Simulation summary

Calculations on SiTe₄Zn₂ (space group I4̄2m, tetragonal) with MACE-MPA-0 (machine-learned potential) yield a Hill shear modulus of 15.58 GPa, a modulus of elasticity (Hill average) of 39.66 GPa, an elastic modulus C11 of 46.89 GPa, an elastic modulus C12 of 17.54 GPa, an elastic modulus C13 of 24.41 GPa and an elastic modulus C33 of 36.01 GPa.
Calculations on AgAuRh₆Zn₄ (space group I4/mmm, tetragonal) with PET-OMat-S (machine-learned potential) yield a Hill shear modulus of 56.11 GPa, a modulus of elasticity (Hill average) of 150.8 GPa, an elastic modulus C11 of 256.7 GPa, an elastic modulus C12 of 74.69 GPa, an elastic modulus C13 of 147.3 GPa and an elastic modulus C33 of 194.7 GPa.